| Formula | Space group | Functional | Remark | Net moment [μB per atom] |
|---|---|---|---|---|
| Gd2Mg2Ru | I4/mmm | r2SCAN | the magnetic order is undecided | 2.89 |
| Rb3In2CrO6 | R-3m | r2SCAN | the magnetic order is undecided | 0.25 |
| Rb2LiAlF6 | No. 164 | r2SCAN0 | - | 0.00 |
| orthorhombic MnSb2S4 | - | r2SCAN+rVV10 | - | 0.00 |
| CsRb2Au3Bi2 | No. 194 | r2SCAN+rVV10 | - | 0.00 |
| MgHAsO4 | No. 14 | r2SCAN+D3 | - | 0.00 |
| Ca2NCl | No. 166 | r2SCAN | - | 0.00 |
| Hg2Pd3NbSe6 | No. 164 | r2SCAN | - | 0.00 |
| Na2TaSbO6 | Fm-3m | PBE | - | 0.00 |
| ReOsIr | No. 62 | PBE | - | 0.00 |
| Tm3In | Pm-3m | r2SCAN | 4f moments left out | 0.36 |
| Mg(BrO3)2 | No. 14 | r2SCAN | - | 0.00 |